Calculated properties

Calculations on an O atom (bonded to 3 Ga; 2.40 Å from the defect) at an O vacancy (charge 0; the missing O was bonded to 3 Ga; nearest metals Ga at 1.4 Å, Ga at 1.6 Å, Ga at 2.3 Å, Ga at 3.4 Å and Zn at 3.4 Å) in amorphous Ga-Zn oxide (Ga:Zn = 2:1) with DFT (r2SCAN) (remark: not checked against measurements; a learned potential made the glass; with the core hole its sign may differ) yield a ΔEB(O 1s, initial state) with respect to the pristine-film O average of 0.71 eV and a ΔEB(O 1s, initial state) with respect to the same site in the defect-free cell of 0.07 eV.

With DD-PBE0 on HSE06 geometries, we obtain for Mg_{Al} in corundum (Al2O3) (charge +1, spin 1, about C1 symmetry, nucleus: Al with 6 O at 1.82 to 1.98 Å, 1.87 Å from the atom with the most spin) a ²⁷Al CQ of -2.52 MHz and a N↑ − N↓ in the atom's Voronoi cell of -0.009 electrons.

Calculations on an O atom (bonded to 4 Zn; 3.08 Å from the defect) at an O vacancy holding two H (charge 0; as two H on metals; the missing O was bonded to 4 Zn; nearest metals Zn at 1.7 Å, Zn at 1.8 Å, Zn at 2.8 Å, Zn at 2.9 Å and Zn at 3.7 Å) in amorphous Ga-Zn oxide (Ga:Zn = 1:5) with DFT (r2SCAN) (remark: not checked against measurements; a learned potential made the glass; with the core hole its sign may differ) yield a ΔEB(O 1s, initial state) with respect to the pristine-film O average of 0.12 eV and a ΔEB(O 1s, initial state) with respect to the same site in the defect-free cell of 0.02 eV.

With ωB97X-D3(BJ), we obtain for gaseous CFCl3⁻ (doublet, much stretched, anion of: trichlorofluoromethane) a Hirshfeld charge on C of -0.01 e, a Hirshfeld charge on F of -0.11 e, a least positive Hirshfeld partial charge among the chlorine atoms of -0.63 e, a most positive Cl net atomic charge by Hirshfeld partitioning of -0.12 e, an unpaired spin population on carbon from Hirshfeld analysis of 0.49 and an unpaired spin population on fluorine from Hirshfeld analysis of 0.05.

With LC-ωPBE-D3(BJ)/SMD//B3LYP-D4 with no outer waters, we obtain for the aqueous half-reaction [MoOCl(OH)2(H2O)2] + H⁺ + e⁻ ⇌ [MoCl(OH)3(H2O)2] (remark: the same calculation in ωB97M-V/SMD missed its lab check; the method's mean absolute error on like measurements is 0.44 V) a standard reduction potential vs. SHE of -0.03 V.

With LC-ωPBE-D3(BJ)/SMD//B3LYP-D4 with no outer waters and a literature proton hydration energy, we obtain for the aqueous equilibrium [WOF4(OH)]⁻ ⇌ [WO2F4]²⁻ + H⁺ (remark: the same calculation in ωB97M-V/SMD missed its lab check; the method's mean absolute error on like measurements is 4.1 log units) a pK_a at 25 °C of 4.1.

With r2SCAN-D4//ωB97X-D3(BJ), we obtain for gaseous AlMe3(OH2) (name: aquatrimethylaluminium) (remark: not checked against measurements) a vertical ionization energy of 8.66 eV and an AIE of 7.81 eV.

With optB88-vdW//rev-vdW-DF2, we obtain for POF3 adsorbed on the Mo(110) surface (remark: the same calculation in rev-vdW-DF2 missed its lab check) an adsorbate binding energy (negative = attractive) of -1.79 eV and a ΔEf [H2O(g)/PH3(g)/HF(g)/H2(g) reference] of -3.70 eV.

Calculations on Co interstitial migration in Hf [P63/mmc] with RPBE on r2SCAN geometries (remark: not checked against measurements; a lower path may be missing) yield a transition-state solution energy of Co, highest saddle, vs. elemental bulk Co of 1.44 eV.

With ωB97M-V//ωB97X-D3(BJ), we obtain for gaseous Zr(MeCp)Me(OMe)⁻ (singlet, anion of: methoxo(methyl)(methylcyclopentadienyl)zirconium) a triplet energy relative to the singlet (without ZPE) of 0.16 eV.

Calculations on the gas-phase reaction SiMe2(NH2)2 → SiMe(NH2)2 + Me with PBE0-D3(BJ) yield a Si-C internuclear distance to the outgoing ligand in the undissociated reactant of 1.871 angstrom, a cumulative Wiberg-Mayer bond order of the leaving ligand to the remaining fragment of 0.83, a relaxed force constant of the cleaved bond, before cleavage of 284 N/m, a q_Bader(LG), reactant (LG = leaving group) of -0.72 e and a vertical electronic dissociation energy (unrelaxed fragments) of 426 kJ/mol.

Calculations on the removal of one surface atom as CO2(g) on O-covered diamond(100) at 23.7 O atoms/nm², starting from the clean (2×1) symmetric-dimer surface (1.01 nm² surface cell) with RPBE//r2SCAN+rVV10 (remark: not checked against measurements; a rebuilt layer, which a real surface needn't reach; an upper bound; r2SCAN+rVV10's magnetism here may be an artefact) yield a lowest removal energy found among the sites, with any ligands supplied by the surface of 0.10 eV.

With ωB97M-V//ωB97X-D3(BJ), we obtain for the gas-phase DEA reaction AlF3 + e⁻ → AlF2 + F⁻ (remark: not checked against measurements) a thermochemical onset at 0 K of 3.31 eV.

Calculations on the K adatom defect in free-standing monolayer phosphorene with hybrid DFT (HSE06) (remark: depends on the cell's size; not checked against measurements) yield a ΔHf(q = 0) vs bcc K of -0.68 eV.

With PBEsol (partly with r2SCAN force constants) + T-matrix and Boltzmann transport, we obtain for F on O's site in monoclinic HfO2 [P21/c] (threefold O site, charge +1, no free-carrier scattering, 1e20 defects/cm³) (remark: the same calculation in r2SCAN missed its lab check on dopants that give free carriers; the defect's scattering is probably a little low; the host's anharmonic force constants fit less well than usual) an average inverse phonon lifetime due to defects at 1.5 THz of 0.36 ns⁻¹, an average inverse phonon lifetime due to defects at 2 THz of 1.2 ns⁻¹, an average inverse phonon lifetime due to defects at 3 THz of 7.5 ns⁻¹, an average inverse phonon lifetime due to defects at 4 THz of 19 ns⁻¹, an average inverse phonon lifetime due to defects at 6 THz of 33 ns⁻¹ and an average inverse phonon lifetime due to defects at 8 THz of 50 ns⁻¹.

With r2SCAN+rVV10, we obtain for adsorbed InI3 on bare Cu(111) (adsorbed without dissociation, 1.14/nm²) (remark: partly dissociated, with a bond stretched by over 18%; at best metastable, as a reacted form is lower in r2SCAN+rVV10) a shortest I_ads–Cu_surf bond distance of 2.73 angstrom and a largest Δd(I-In) on adsorption of 0.512 angstrom.

Calculations on K_{i} in alpha-Ge with HSE06 + a hydrogenic model with r2SCAN's band mass (remark: an unsure finite-size correction; a lower state may be missing; spin-orbit coupling matters here, and is left out; too shallow, from the light mass at Γ; this method missed its lab check) yield a (+1/0) CTL above the VBM of 0.76 eV and a donor ionization energy (+1/0) of 0.00 eV.

Calculations on the gas-phase dissociation WOCl4(SMe2)⁺ (in loosely held pieces) → WCl4(SMe2) + O⁺ with ωB97M-V//ωB97X-D3(BJ) (remark: not checked against measurements; DFT may falsely share the charge between the ion's pieces) yield a fragmentation energy at 0 K of 10.40 eV.

Calculations on an O atom (neighbours Ga at 1.84 Å (which has 5 O), In at 2.10 Å (5 O), In at 2.11 Å (5 O)) in amorphous InGaZnO_x (In/Ga/Zn molar ratio 5/1/3) (defect-free, melt-quenched sample 4, broadened by 1 eV, energy scale aligned to the experimental peak of ZnO) with LAK with a full core hole on r2SCAN geometries (remark: such values missed their lab check; a learned potential made the glass) yield a photon energy at which the O K-edge absorption cross section first reaches 0.25 Mb of 531.89 eV, a spectral centroid Ec of the oxygen K-edge absorption in the range 528 to 548 eV of 538.41 eV, a 1st peak energy in O K-XANES (of 3 peaks) of 534.8 eV, an O K-edge NEXAFS peak energy (2nd peak out of 3) of 536.4 eV and a position of the 3rd of 3 oxygen K-edge X-ray absorption peaks of 538.1 eV.

With scalar-relativistic ωB97M-V, we obtain for the Mg + Y system (two neutral atoms in free space) (lowest-lying state found, measured from the free-atom dissociation limit) (remark: not checked against measurements) an energy relative to the separated atoms at R = 1.1 Å of 69.56 eV, an energy relative to the separated atoms at R = 1.2 Å of 48.83 eV, an energy relative to the separated atoms at R = 1.3 Å of 34.19 eV, an energy relative to the separated atoms at R = 1.4 Å of 24.22 eV, an energy relative to the separated atoms at R = 1.5 Å of 17.29 eV and an energy relative to the separated atoms at R = 1.6 Å of 12.61 eV.

Calculations on the reaction SiH4* → SiH3* + H* on Ru(0001) precovered with 1.9 acac per nm² (1.59 nm² cell, acac: acetylacetonate) with harmonic transition-state theory on optB88-vdW//rev-vdW-DF2 (remark: the same calculation in rev-vdW-DF2 missed its lab check on clean surfaces' barriers; a bond is so stretched that an adsorbate may be little more than its pieces; may be too fast, as any rise to the separated fragments isn't counted) yield a 300 °C reverse rate constant per site at unit coverages, log10(k/s⁻¹) of 9.6.

With TASK on r2SCAN geometries, we obtain for Si3Ge (P-4m2) with Al on 3.12% of the Ge sites (3.8×10²⁰ cm⁻³) (ordered alloy, periodic array of neutral dopants, at the undoped r2SCAN lattice, no spin-orbit coupling) (remark: the same calculation in HSE06 missed its lab check) a theoretical Eg(doped) − Eg(undoped), taken between host-like band edges of -0.034 eV.

With r2SCAN+rVV10, we obtain for a free-standing (110) film of 8 cation layers cut from zinc blende (F-43m) ZnO (indices defined for lattice constants 4.5, 4.5, 4.5 Å, nothing adsorbed) (remark: not checked against measurements; the k-mesh can miss a band edge) an IP (average of both sides) of 6.12 eV, an electron affinity averaged over both surfaces of 4.75 eV and a theoretical band gap (counting any surface states) of 1.38 eV.

Calculations on removal of one neutral chlorine atom from gaseous TiOCl2⁻ to leave TiOCl⁻ with ωB97M-V//ωB97X-D3(BJ) (remark: not checked against measurements) yield a fragmentation energy at 0 K of 5.61 eV.